An inhibitor layer of pinacolborane (bound by HBpin → HBpin*) on bare TiN(100) (1.78 nm² cell, 0.6 molecules per nm²) was studied in r2SCAN+rVV10 (remark: its electronic state is in doubt), where its electron work function equals 2.59 eV.

Within r2SCAN+rVV10, an inhibitor layer of CF3C2H4SH (bound by CF3C2H4SH → C3H4SF3* + ½ H2) on bare Cu(111) (1.48 nm² cell, 0.7 molecules per nm²) is found to have an electron work function of 4.85 eV.

Within r2SCAN+rVV10, an inhibitor layer of acetic acid (bound by AcOH → C2H3O2* + ½ H2) on bare TaN(100), cubic phase, distorted (1.54 nm² cell, 0.6 molecules per nm²) (remark: its electronic state is in doubt; r2SCAN+rVV10's magnetism here may be an artefact) is found to have an electron work function of 3.08 eV.

Within r2SCAN+rVV10, an inhibitor layer of octylphosphonic acid (bound by OctPO3H2 → PC8H18O3* + ½ H2) on clean ruthenium (0001) surface (1.57 nm² cell, 0.6 molecules per nm²) is found to have an electron work function of 4.16 eV.